compound  space group  system  expt.  theory  remark  result
tantalum vanadium carbide (TaVC<sub>2</sub>)  P-6m2  -  -  PBEsol  -  electronic density of states near the Fermi level (within about 0.2 eV) 0.555 states/eV per atom; Fermi velocity averaged over the Fermi surface 4.568 10⁵ m/s
beta′-AgZn  Pm-3m  ε<sub>biax</sub> = -1.5% in the (001) plane  unstrained AgZn (phase not stated): band gap = 0 eV (metallic, no gap)  r²SCAN  -  theoretical band-gap energy 0.00 eV
In2Ga3P4As  Imm2  +0.8% biaxial strain in the (010) plane  -  revPBE  -  electron band mass 0.06 m0
Ti-W compound Ti<sub>2</sub>W<sub>3</sub>  Fmmm  -  -  PBE  -  electronic density of states near the Fermi level (within about 0.2 eV) 1.149 states/eV per atom
CdZnAsI  R3m  -  -  PBEsol+D3  -  single-crystal elastic constant C44 8.40 GPa; Poisson's ratio (Voigt–Reuss–Hill average) 0.346; speed of sound (longitudinal, polycrystalline) 3.062 km s⁻¹; transverse sound velocity v<sub>t</sub> of the polycrystalline aggregate 1.485 km s⁻¹; Debye temperature from elastic constants 163.7 K
lutetium aluminum selenide (LuAlSe<sub>3</sub>)  C2/m  -  -  RPBE  -  electron band mass 0.55 m0
Hf-Ga compound Hf<sub>5</sub>Ga<sub>3</sub>  P6<sub>3</sub>/mcm  ε<sub>biax</sub> = +2.4% in the (0001) plane  -  LDA  -  electronic density of states near the Fermi level (within about 0.4 eV) 0.782 states/eV per atom
SnSi4C5  I-4m2  +1.8% shear strain between [100] and [001]  -  HSE06  -  theoretical direct band gap 2.083 eV
titanium orthosilicate  P-3m1  at 8 GPa  -  PBEsol  -  theoretical direct band gap 3.377 eV
Hf6Ni16Si7  Fm-3m  -  -  PBE  -  magnetic moment per atom 0.00 Bohr magnetons per atom
Ir-Pt compound Ir<sub>3</sub>Pt  Cmmm  ε_[100] = +0.8%, uniaxial  -  PBE  -  longest Ir–X distance (X = first-shell neighbor) 2.770 Å; mean ε<sub>trans</sub> -0.214 %
Cd4Se3Te  P4/mmm  -  -  r²SCAN  doubtful: it includes the strain energy of another functional's geometry  formation energy per atom -0.56 eV atom⁻¹
Ga<sub>3</sub>PAs<sub>2</sub>  Cm  ε_[001] = -1.2%, uniaxial  -  rev-vdW-DF2  -  electron band mass 0.03 m0
tantalum niobium selenide (TaNbSe<sub>8</sub>)  P422  ε<sub>biax</sub> = +0.8% in the (001) plane  -  SCAN  -  theoretical band-gap energy 0.00 eV
neodymium hexaboride  Pm-3m  at 2.5 GPa  -  PBEsol  -  theoretical band-gap energy 0.00 eV
Ti<sub>2</sub>HfCN<sub>2</sub>  P3m1  ε<sub>biax</sub> = +1.2% in the (0001) plane  -  RPBE  -  volume 10.9 Å³ per atom